[MACE-MPA-0 (machine-learned potential)] ZnSn3O4 (P4/mmm, No. 123) (remark: without LO-TO splitting): highest optical phonon frequency at Γ = 532 cm^-1
[MACE-MPA-0 (machine-learned potential)] HfZr3O8 (Pm-3m): formation energy from the elements = -3.50 eV/atom
[LDA (VWN)] SnSi2Ge3 (P3m1, No. 156), at 3 GPa: theoretical bandgap = 0.00 eV
[GGA-PBEsol] Si5C3Ge2 (R3m), at 5 GPa (remark: doubtful: the k-mesh, or the interpolation on it, may be too coarse): DOS near EF (about ±0.2 eV) = 0.202 states/eV per atom